Computed values

trigonal Al2 Ga1 P3 (space group P3m1), neutral Al$_{i}$, 24-site supercell
functional: rSCAN
remark: doubtful
net spin moment of the cell: 0.462 μB
largest spin moment on one atom: 0.034 μB

Li5TaO5 (space group C2/m), neutral Li vacancy (site 1 of 3), 33-atom cell
functional: WC
net spin moment of the cell: 1 μB
largest spin moment on one atom: 0.129 μB

Pt1 S2 Se2 Zr1, I$_{S}$ (next to 1 Pt and 2 Zr) in a sheet, dopant: I, 12.5%
functional: GGA-PBEsol
net spin moment of the cell: 0.999 μB
largest spin moment on one atom: 0.367 μB

trigonal carbon dioxide (space group P3$_1$21), B$_{C}$, 1 of 18 replaced
functional: r²SCAN
net spin moment of the cell: 1 μB
largest spin moment on one atom: 0.092 μB

tetragonal hafnium oxide, F$_{O}$, biaxial ε$_∥$ = -3% on (001), 6.25% F
functional: GGA-PBEsol
remark: doubtful: the moment doesn't fit the electron count, so bands are partly filled on this k-mesh
net spin moment of the cell: 0.631 μB
largest spin moment on one atom: 0.108 μB

rhombohedral copper chromium disulfide (space group R3m), neutral S$_{Cu}$, biaxially strained by +3% in the (0001) plane, cell of 28 atoms
functional: GGA-PBEsol
net spin moment of the cell: 20 μB
largest spin moment on one atom: 2.869 μB

rhombohedral Al1 Ga1 Sb2 (space group R3m), neutral Ga$_{Sb}$ (next to 3 Al and 1 Ga), 28-site supercell
functional: r²SCAN
remark: doubtful
net spin moment of the cell: 0.288 μB
largest spin moment on one atom: 0.033 μB

trigonal C2 Si1 Ti1 (space group P3m1), Al$_{Si}$ (site 4 of 4), 1 of 12 replaced
functional: vdW-DF-C09
remark: doubtful
net spin moment of the cell: 0.003 μB
largest spin moment on one atom: 0.000 μB